First-principles data

When tetragonal CoZn [P4/mmm, #123] is calculated with DFT-r2SCAN, the magnetic moment is 0.7 μB per atom.
We ran r2SCAN+rVV10 on Nb4C3 [C2/c] and found that its magnetic moment is 0.0 μB per atom.